With PBE, we obtain for orthorhombic Ta₂W₃MoN₆ in Amm2, orthorhombic (+3% axial strain in the [010] direction) a longest distance from N to its first shell of neighbours of 2.245 Å and a mean transverse strain of -0.648 %.

With PBEsol, we obtain for monoclinic Ga₃B₃N₅As in Cm, monoclinic (+1.6% axial strain in the [100] direction) a longest distance from N to its first shell of neighbours of 1.849 Å and a mean transverse strain of -0.531 %.

Calculations on monoclinic GaIn₂BN₄ in Cm, monoclinic (pressurized to 6 GPa) with PBE yield a longest distance from N to its first shell of neighbours of 2.119 Å and a change in volume of -4.064 %.

Calculations on monoclinic ZrTi₅N₆ in C2/m, monoclinic ((001) in-plane biaxial strain of -2%) with PBE yield a longest distance from N to its first shell of neighbours of 2.230 Å and a strain normal to the (001) plane of 1.217 %.

With PBE, we obtain for orthorhombic Ta₂NbN₃ in Pmc2₁, orthorhombic ((100) in-plane biaxial strain of +0.5%) a longest distance from N to its first shell of neighbours of 2.192 Å and a strain normal to the (100) plane of -0.221 %.

With PBEsol, we obtain for orthorhombic Sc₂AlInN₄ in Pmm2, orthorhombic ((001) in-plane biaxial strain of -0.8%) a longest distance from N to its first shell of neighbours of 2.334 Å and a strain normal to the (001) plane of 0.447 %.

Calculations on orthorhombic WMoN₂ in Pmm2, orthorhombic ((001) in-plane biaxial strain of +3%) with PBE yield a longest distance from N to its first shell of neighbours of 2.250 Å and a strain normal to the (001) plane of -1.828 %.

Calculations on beta-NaFeO2-type MgSiN₂ with PBE yield a longest distance from N to its first shell of neighbours of 1.771 Å.

With r²SCAN, we obtain for orthorhombic Ti₃Nb₂N₅ in Immm, orthorhombic ((001) in-plane biaxial strain of +1%) a longest distance from N to its first shell of neighbours of 2.218 Å and a strain normal to the (001) plane of -0.807 %.

Calculations on orthorhombic Hf₂TiNbN₄ in Cmmm, orthorhombic ((001) in-plane biaxial strain of -0.5%) with PBEsol yield a longest distance from N to its first shell of neighbours of 2.241 Å and a strain normal to the (001) plane of 0.369 %.

With PBE, we obtain for ZrNb2N3 in Immm (-2.4% biaxial strain in the (100) plane) a longest distance from N to its first shell of neighbours of 2.294 Å and a strain normal to the (100) plane of 2.125 %.

With PBE, we obtain for monoclinic In₃GaN₄ in Pm, monoclinic ((001) in-plane biaxial strain of -1.5%) a longest distance from N to its first shell of neighbours of 2.226 Å and a strain normal to the (001) plane of 1.212 %.